First-principles data

In3PAs2 [Cmc2_1] by AK13 -> hole mass (harmonic mean over directions) 0.211 m_e
Au2ZnCl4 [I-4] by DFT-PBEsol -> hole mass (harmonic mean over directions) 1.482 m_e, highest zone-centre vibration of the computed cell 275.9 cm⁻¹
Pb2LaTaO6 [R-3] by DFT-PBEsol (remark: doubtful) -> hole mass (harmonic mean over directions) 0.724 m_e
In2GaAlSbP3 [Pm] by DFT (r2SCAN) -> hole mass (harmonic mean over directions) 0.206 m_e, highest zone-centre vibration of the computed cell 401.0 cm⁻¹, energy of mixing from Ga3AlSbP3 and In3AlSbP3 in the Pm structure -23.59 meV/atom
BeHgGeS4 [I-4] by DFT-PBEsol -> hole mass (harmonic mean over directions) 0.378 m_e, shear modulus (Hill average) 26.35 GPa, Young's modulus (Hill average) 67.20 GPa, elastic constant C11 72.87 GPa, elastic constant C12 33.49 GPa
ScTlGeBr6 [P312] by MGGAC -> hole mass (harmonic mean over directions) 1.836 m_e
SrMg4O5 [C2/m] by r2SCAN+D4 -> hole mass (harmonic mean over directions) 1.000 m_e
Mg3Sc2O6 [R3m] by r2SCAN+D3(BJ)-ATM -> hole mass (harmonic mean over directions) 1.412 m_e